According to DFT (PBE), InGa₃O₆ in Cm (+1.5% (010) biaxial strain) has a mean electron mass of 0.19 electron masses. At the DFT (PBE) level, Pb₂ZrTiO₆ (PZT 50/50) in Pmm2 (+3.38% shear deformation between [100] and [001]) (remark: doubtful) shows a mean electron mass of 1.08 electron masses. At the rev-vdW-DF2 level, WMoO₆ in P2₁/m (under uniaxial strain of -3% in the [001] direction) shows a mean electron mass of 0.53 electron masses. At the PBEsol+D3 level, BeZn₃S₄ in P3m1 (biaxially strained by +2% in the (11-20) plane, cell otherwise fixed) shows a mean electron mass of 0.20 electron masses. According to r2SCAN meta-GGA, LaAlSc₂O₆ in P-3m1 has a mean electron mass of 0.86 electron masses. At the DFT (PBEsol) level, Pb₂Zn₂SeTe₃ in R3m shows a mean electron mass of 0.44 electron masses. Experimentally, SnSe2 (P-3m1) has an electron mass of 0.4 m_e (single crystal, effective mass, n-type, uncertainty 0.2). At the PBEsol+D3 level, CdI2-type tin(IV) selenide (remark: doubtful: the gap is so narrow that the bands may be inverted) shows a mean electron mass of 0.23 electron masses. At the DFT (PBE) level, β-sodium disulfide (+3% (0001) biaxial strain) shows a mean electron mass of 0.63 electron masses. According to DFT (PBEsol), Mg₂CdZnO₄ in C2/m has a mean electron mass of 0.24 electron masses. According to PBE+D3(BJ), Cd2SSe in P3m1 (+2.25% biaxial strain in the (11-20) plane) has a mean electron mass of 0.10 electron masses. At the DFT (PBEsol) level, KCr₃O₈ in C2/m (remark: doubtful: the gap is so narrow that the bands may be inverted) shows a mean electron mass of 1.06 electron masses. According to DFT-LDA, CaH₂O₂ in P-3m1 has a mean electron mass of 0.46 electron masses. At the DFT (PBE) level, ZrO2 in P42/nmc shows a mean electron mass of 0.81 electron masses. According to r2SCAN meta-GGA, LaNbO4 in P-4m2 (remark: doubtful) has a mean electron mass of 0.73 electron masses. According to r2SCAN meta-GGA, BaSrZr₂O₆ in Pmm2 (+1.5% (001) biaxial strain) has a mean electron mass of 0.54 electron masses. At the DFT-LDA level, MgGeO2 in P4mm shows a mean electron mass of 0.81 electron masses.